Calculated properties

Compound  Symmetry  System  Functional  Result
rhombohedral Hf1 N5 Nb2 Zr2  R3m  +1.6% biaxial strain in the (0001) plane, other dimensions held  DFT (r2SCAN)  mean distance to the nearest neighbour 2.259 Å; shortest distance from N to its first shell of neighbours 2.230 Å; longest distance from N to its first shell of neighbours 2.344 Å
NiCrO3  R3  on the lattice of FeCrO3  DFT (PBE)  mean distance to the nearest neighbour 1.966 Å; mean distance from the Ni site to its 6 nearest neighbours 2.060 Å